Calculated properties

compound; space group; system; method; remark; result; observed
gamma-indium monoselenide; R3m; -; HSE06+D3(BJ); -; computed minimum direct band gap 1.151 eV; smallest direct gap = 1.35 eV (rhombohedral)
ordered YSc0.5In0.5N2; I4/mmm; -; AM05; -; m_e* 0.12 m_e; -
Al2NP; Pmc2_1; ε_[010] = -3%, uniaxial; PBEsol; -; "strain energy 6.650 meV atom⁻¹; uniaxial normal stress (compression negative) -4.703 GPa"; -
dipotassium disulfide (KS); Immm; -; r2SCAN; -; static ε_r 4.8; -
KLa2NbO6; C2/m; biaxial ε_∥ = +3%, (010) plane; r2SCAN+D3(BJ); -; "strain energy 17.03 meV atom⁻¹; direction-averaged in-plane stress σ_ip (positive for tension) 5.419 GPa"; -
Co2MnSn; P4/mmm; -; r2SCAN; -; "average DOS within approximately ±0.4 eV of the Fermi level 0.734 states/eV per atom; spin polarization near E_F -11.74 %; maximum local spin moment 3.489 μ_B"; Co2MnSn (L2_1, Fm-3m): ordered moment = 3.6 μB (for Mn)
CdFr2Te2; Ibam; -; TASK; -; computed minimum direct band gap 3.421 eV; -
M'-lutetium tantalate; P2/c; -; LDA; doubtful: it includes the strain energy of another functional's geometry; E_f -3.60 eV/atom; -